We ran PBE spin-spin tensor on NV⁻ in 3C-SiC with back Sn at (+2, +0.6, 0)% strain and found that its axial zero-field splitting is 1372 MHz and its zero-field splitting parameter E is 79.2 MHz.

We ran VASP (PBE) on VV⁰ in 3C-SiC with back Sn at (+1.5, −2, +1)% strain and found that its axial zero-field splitting is 1628 MHz and its zero-field splitting parameter E is 109 MHz.